Simulation summary

[r2SCAN] ClNa (Fm-3m), in tension along [110], other stresses relaxed (remark: past the first instability in r2SCAN): shortest Na–Cl bond length at peak stress among bonds present in the unstrained crystal = 2.66 Å, max. Na-Cl interatomic distance at max. stress (zero-strain neighbor list) = 3.20 Å